DFT results

* surface reaction CCH2CHC(ads) + O(ads) → CCHCHC(ads) + OH(ads) on Ru(0001): rev-vdW-DF2 d(C–H) at the transition state for the bond being cleaved 1.41 Å, hydrogen-oxygen distance in the activated complex (bond being formed) 1.42 Å, TS imaginary mode frequency with a frozen slab (absolute value) 1440 cm^-1, net atomic Bader charges summed over the adsorbate in the transition state -1.65 e, E_ZPE(TS) − E_ZPE(IS) -0.18 eV
* the reaction Al(N(CH3)2)3I* → Al(N(CH3)2)3* + I* on Al/Sc-terminated Al3Sc(111): optB88-vdW//rev-vdW-DF2 (remark: this method puts whole depositions too far uphill) reaction energy relative to isolated adsorbed species, without coadsorbate interactions -0.24 eV
* InGaZnO4 in the amorphous state, Zn atom (bonded to 3 O; to 4 O without the defect; 2.16 Å from the defect) at an O vacancy holding one H (charge -1; as H on metal; the missing O was bonded to 1 In, 1 Ga and 1 Zn; nearest metals Ga at 1.4 Å, In at 1.7 Å, Zn at 2.2 Å, Zn at 3.3 Å and In at 3.5 Å): r2SCAN (remark: not checked against measurements; a learned potential made the glass; metals trap two of the electrons, and in HSE06 such forms are almost never as stable as charge +1; without the cell's charged background, about 0.2 eV higher per unit of positive charge; with the core hole its sign may differ) Zn 1s BE shift (initial state only) vs. mean Zn BE of the defect-free film 0.74 eV, initial-state contribution to the Zn 1s binding energy shift, referenced to the same atom with no defect present 0.78 eV
* sinoite (disilicon dinitride oxide), Cl_N center: HSE06 max. stable charge state q 2 e, minimum stable charge state -2 e
* Ga2O3 in the amorphous state, Ga atom (bonded to 4 O; 3.03 Å from the defect) at an O vacancy holding one H (charge +1; as H on metal; the missing O was bonded to 3 Ga; nearest metals Ga at 1.8 Å, Ga at 2.0 Å, Ga at 2.3 Å, Ga at 3.1 Å and Ga at 3.2 Å): LAK on r2SCAN geometries (remark: such values missed their lab check; a learned potential made the glass) ⁷¹Ga quadrupolar coupling constant C_Q 12.6 MHz
* surface reaction H2O(ads) + I(ads) → HI(ads) + OH(ads) on Mo(111): harmonic transition-state theory on RPBE//rev-vdW-DF2 log10 of the forward rate constant in s⁻¹ at 200 °C, per site at unit coverages -3.3, log10 of the forward rate constant in s⁻¹ at 300 °C, per site at unit coverages -0.6, log10 of the forward rate constant in s⁻¹ at 400 °C, per site at unit coverages 1.3, log10 k_b (s⁻¹ per site, unit coverages) at 300 °C 12.2
* the reaction CH3NC(CH3)NCH2* → CH3NC(CH3)NCH* + H* on Ir(111): RPBE//rev-vdW-DF2 (remark: not checked against measurements) reaction energy relative to isolated adsorbed species, without coadsorbate interactions 0.16 eV
* hydroxylated monoclinic HfO2(-111), with 2.3 terminal OH and 2.3 bridging OH per nm², surface O atom (bonded to 2 Hf, and to Hf of the adsorbate; 0.7 Å below the adsorbate-free surface's top heavy atom) beside the adsorbed product of the step O-H* + O-Hf(OMe)3* → (O)2Hf(OMe)2* + MeOH (earlier: Hf(OMe)4 monomer binds at O-H and loses OMe as MeOH), coverage 0.76 per nm²: r2SCAN+rVV10 (remark: the product may have lower forms) shortest O–Hf bond length 2.11 Å, largest bonded O–Hf distance 2.13 Å, O(surface)-Hf(adsorbate) bond distance 2.05 Å
* ZrCp adsorbed on Si-terminated ZrSi2(021) (axes c < a < b): rev-vdW-DF2 nearest surface Si distance from adsorbate Zr 2.65 Å, shortest bond from adsorbate Zr to surface Zr 3.14 Å, maximum Zr–C bond distance in the adsorbate 2.52 Å, longest carbon-carbon bond length in the adsorbate 1.43 Å
* OH-terminated amorphous Al2O3 (7.2 OH nm⁻²), reaction C5H7O2* + H2 → Hacac + H* at a full inhibitor layer of acetylacetone (enol) (bound by Hacac + OH* → C5H7O2* + H2O; 3.6 per nm²), 1.11 nm² cell: ωB97M-V//r2SCAN+rVV10 (remark: r2SCAN+rVV10 missed its lab check on layers' densities and losses; one patch of a glass that a learned potential made; the slab has a lower form) surface reaction barrier starting from the adsorbed state 1.78 eV, apparent barrier (transition state vs. separated reactants) 1.61 eV, final-state energy with products adsorbed, relative to reactants at infinite separation 1.55 eV, energy of the separated products relative to the separated reactants 2.35 eV, E_des of the gaseous product 0.79 eV
* amorphous indium gallium zinc oxide with an atomic ratio of In:Ga:Zn = 4:1:1, Ga atom (bonded to 5 O at 1.84 to 2.24 Å), defect-free, quenched sample 2: HSE06 on r2SCAN geometries (remark: such values missed their lab check; a learned potential made the glass) ⁷¹Ga quadrupolar coupling constant C_Q 17.2 MHz
* Al2O3 on Si(001), O atom (bonded to 1 Si at 1.60 Å and 1 Al at 1.76 Å with an angle of 175°; 3.3 Å from the defect's centre; 1.2 Å into the amorphous Al2O3 from the interface) at a Si dangling bond (backed by three Si) (charge +1; 1.0 Å into the Si from the interface) in a stack: HSE06 ΔSCF (remark: atoms' shifts narrowly missed their lab check; one small model of the interface) O 1s binding energy shift with respect to the same atom without the defect 0.43 eV
* the reaction CoCl2* + B* → CoCl* + BCl* on Co(0001): rev-vdW-DF2 (remark: this method puts whole depositions too far uphill) reaction energy relative to isolated adsorbed species, without coadsorbate interactions -0.17 eV
* Si(001)-(2×1) with all other surface sites capped by H, reaction AsH3(g) → AsH2* + H* (dissociative adsorption) at the two atoms of one dimer (bare Si and bare Si), 2.36 nm² cell: rev-vdW-DF2//r2SCAN+rVV10 (remark: not checked against measurements) adsorption energy before reaction (negative if bound) -0.70 eV, energy of reaction, from isolated reactants to product -2.41 eV
* interstitial H in amorphous In-Ga-Zn-O with an In:Ga:Zn atomic ratio of 1:4:1, mean over sites: HSE06 (relaxed in HSE06) (remark: a learned potential made the glass; not checked against measurements; leaves out levels buried in the valence band, so may be too shallow; some of its traps are shallow in r2SCAN, and may ionise in a larger cell) filled Kohn-Sham defect level relative to the conduction band minimum (charge -1, as a hydroxyl beside two trapped electrons) -1.41 eV
* polar Pca2₁ phase of HfO2 with 3.12 cat.% Ba and compensating vacancies on 1.56% of O sites, (001) film at +1% biaxial strain, one quasi-random Hf31BaO63 cell, uniform polarization reversal with the polar and spacer layers swapping roles: HSE06 on r2SCAN+rVV10 geometries calculated E_g (at the transition state) 5.4 eV
* non-crystalline In-Zn oxide of metal composition In:Zn = 1:1, O atom (of a hydroxyl; neighbours Zn at 2.04 Å (which has 4 O), Zn at 2.12 Å (4 O), Zn at 2.21 Å (5 O); H at 0.972 Å; 0.97 Å from the defect) at interstitial H (charge -1; as a hydroxyl; nearest metals Zn at 2.4 Å, Zn at 2.6 Å, Zn at 2.7 Å, Zn at 2.7 Å and Zn at 2.9 Å): LAK ΔSCF on r2SCAN geometries (remark: a learned potential made the glass; it may ionize in a larger cell; metals trap two of the electrons, and in HSE06 such forms are almost never as stable as charge +1; includes a lasting rearrangement of the glass; without the cell's charged background, about 0.2 eV higher per unit of positive charge) ΔBE(O 1s) relative to the O mean in the defect-free film 1.93 eV
* bare Cu(111) surface, reaction Ru(tmm)(CO)3 → Ru(tmm)(CO)2* + CO* (Ru(tmm)(CO)3 = tricarbonyl(trimethylenemethane)ruthenium) at a full inhibitor layer of iodoethane (bound by EtI → C2H5* + I*; 2.7 per nm²), less one molecule per cell,, 1.48 nm² cell: optB88-vdW//r2SCAN+rVV10 (remark: not checked against measurements; the inhibitors move aside, over an unknown barrier) apparent barrier (transition state vs. separated reactants) -0.18 eV, surface reaction barrier starting from the adsorbed state 0.66 eV, E_TS(inhibited) − E_TS(uninhibited), each at its best site -0.14 eV, final-state energy with products adsorbed, relative to reactants at infinite separation -0.78 eV
* an adlayer of MoCp on Si-terminated hexagonal MoSi2(10-11), 1.78 nm² cell: rev-vdW-DF2 (remark: not checked against measurements; the surface itself rearranges; at best metastable in rev-vdW-DF2; may be far too high, as forms that rebuild the surface were set aside) E_form per adsorbate (mean, 5.6 nm⁻², reference states Mo(s), CH4(g), H2(g)) 5.91 eV
* bare TiSi2(001) in the C54 phase, reaction Si(nPr)(OMe)3 → C6H15O3Si* + H* (by C-H scission; Si(nPr)(OMe)3 = trimethoxy(propyl)silane), 1.57 nm² cell: optB88-vdW//r2SCAN+rVV10 (remark: r2SCAN+rVV10 missed its lab check on barriers; the slab has a lower form) apparent barrier (transition state vs. separated reactants) -0.99 eV
* Li and Ta co-doped wurtzite AlN (4.17% and 4.17% of cation sites, respectively), stress-free, one quasi-random Al44Li2Ta2N48 cell, single domain: PBEsol (remark: the same calculation in r2SCAN+rVV10 missed its lab check) piezoelectric tensor component d33 8.6 pm/V, piezoelectric tensor component d31 -3.3 pm/V, piezoelectric tensor component d15 -3.1 pm/V, d33,f of a substrate-clamped film along the c axis 6.20 pm/V
* an O vacancy with added N near the interface of amorphous Al2O3 on amorphous In3GaZn2O8, 0.4 Å into the amorphous Al2O3 from interface 1: TASK (remark: one site in one model; shallow levels aren't counted) lowest-formation-energy charge state with the Fermi level at the valence band edge of amorphous In3GaZn2O8 2 e, charge state of lowest formation energy at the conduction band minimum of amorphous In3GaZn2O8 -1 e
* amorphous indium gallium zinc oxide with an atomic ratio of In:Ga:Zn = 1:1:2, Zn atom (bonded to 4 O; 3.63 Å from the defect) at an O vacancy holding two H (charge 0; as two H on metals; the missing O was bonded to 3 In and 1 Zn; nearest metals In at 2.1 Å, Zn at 2.3 Å, In at 2.5 Å, In at 2.6 Å and Zn at 3.4 Å): LAK on r2SCAN geometries (remark: such values missed their lab check; a learned potential made the glass; includes a lasting rearrangement of the glass) C_Q (e²qQ/h) of ⁶⁷Zn -23.7 MHz
* bare W(110) surface, MoOCl4 adsorbed on a full inhibitor layer of ethanol (bound by EtOH → C2H5O* + ½ H2; 6.7 per nm²), 1.48 nm² cell: r2SCAN+rVV10 (remark: the adsorbed precursor is ionized, so this holds only at about one per cell) nearest-neighbor distance from the molecule's Cl to inhibitor H 2.61 Å, z-position of the precursor Mo relative to the top heavy atom of the undisturbed layer 1.8 Å, total Bader charge of the adsorbed molecule -0.91 e